gaseous Te(OH)(OtBu), name: (tert-butoxo)(hydroxo)tellurium by ωB97X-D3(BJ) -> minimum Te–O distance between central atom and ligand 1.932 Å, max. central atom-ligand distance d(Te-O) 1.950 Å, bond angle ∠(O–Te–O) 98 °